Ag2TiWS6 in R3 by PBE -> average volume per atom 19.9 Å³ per atom
TlCdLaMoO6 in F-43m by PET-OMat-S (machine-learned potential) -> average volume per atom 14.4 Å³ per atom